1. SrLu2HfO6 (R-3), +1% biaxial strain in the (0001) plane: HSE06 computed E_gap 5.47 eV
2. TaPtS2Te2 (No. 10): vdW-DF-cx formation enthalpy -0.55 eV per atom
3. In2Al4P5Sb (No. 156): r2SCAN electron effective mass m* 0.37 m_e
4. Y4As3 (R-3m), at 4 GPa: r2SCAN volume 25.3 Å³ per atom
5. auric bromide (AuBr3) (No. 14): MACE-MPA-0 (machine-learned potential) (remark: doubtful: it includes the strain energy of another functional's geometry) formation enthalpy -0.31 eV per atom [measured: formation enthalpy = -54.4 kJ/mol (298 K)]
6. Sr4CaCd (P4/mmm): r2SCAN+D3(BJ) average DOS within approximately ±0.2 eV of the Fermi level 1.150 states/eV per atom
7. Ti6SiGe5 (C2): PBEsol formation enthalpy -0.70 eV per atom
8. Rb2SrSn2S4 (C2/m), +1% biaxial strain in the (001) plane: evGW@r2SCAN computed smallest valence-to-conduction band gap at the same k-point 2.142 eV